DFT results

MACE-MPA-0 (machine-learned potential) gives cubic Zn3PdBa [Pm-3m] (pressurized to 4 GPa) a volume of 23 Å³ per atom.